Calculated properties

Formula, Space group, Functional, Remark, Bulk/shear modulus ratio, Longitudinal speed of sound [km/s], vt [km/s], Debye-averaged speed of sound [km/s], Characteristic Debye temperature Θ [K], Minimum lattice thermal conductivity [W/(m K)]
TaCoZn, Cmcm, r2SCAN, "metallic, and in good metals electrons carry most of the heat", 2.53, 5.09, 2.59, 2.90, 361, 1.0
Ca6HfO8, "Fm-3m, cubic", r2SCAN, -, 1.47, 7.04, 4.20, 4.65, 569, 1.5
Ni6InP, "R-3m, rhombohedral", r2SCAN, "metallic, and in good metals electrons carry most of the heat", 3.48, 5.32, 2.42, 2.73, 359, 1.1
Ca2RuIrO6, "C2/m, monoclinic", r2SCAN, -, 2.03, 6.49, 3.54, 3.95, 525, 1.5